First-principles data

crystal & space group & system & functional & remark & result \\
\hline
Ca$_{2}$BiO$_{2}$(AsO$_{4}$) & Cmc2$_{1}$ & arsenic vacancy & r2SCAN with HSE06 band edges & further charges may be stable & transition level above valence band (+2/+1) 0.76 eV; transition level below conduction band (+2/+1) 3.77 eV; transition level above valence band (+1/0) 1.40 eV; transition level below conduction band (+1/0) 3.13 eV; transition level above valence band (0/-2) 1.89 eV; transition level below conduction band (0/-2) 2.64 eV \\
AgZnVO$_{4}$ & I$\bar{4}$ & neodymium on the silver site & r2SCAN with HSE06 band edges & further charges may be stable; 4f levels left out & transition level above valence band (+2/+1) 2.30 eV; transition level below conduction band (+2/+1) 1.46 eV; transition level above valence band (+1/0) 2.79 eV; transition level below conduction band (+1/0) 0.98 eV \\